First-principles data

crystal & space group & case & theory & result \\
\hline
orthorhombic GeN$_{4}$SnZn$_{2}$ & Pmn2$_{1}$, orthorhombic & - & HSE06 & calculated least direct gap 1.94 eV; calculated band gap with spin-orbit coupling 1.94 eV \\
monoclinic P$_{4}$Se$_{3}$Te$_{3}$ & Cm, monoclinic & - & r2SCAN+rVV10 & volume 25.1 Å³ per atom \\
monoclinic Ca$_{3}$O$_{4}$Sr & C2/m, monoclinic & (3 1 $\bar{1}$) face & the study of adsorption in HSE06+D4 (starting from r2SCAN's structures) & adsorption energy of F by HSE06+D4 0.927 eV \\
monoclinic Fe$_{2}$Ge$_{2}$Mg$_{2}$N & C2/m, monoclinic & - & r²SCAN & largest atomic moment 2.55 μB; magnetisation 0.00 T; size of the spin polarisation at Fermi level 0.00 %; lead of parallel spins over the best other order -74 meV per magnetic atom \\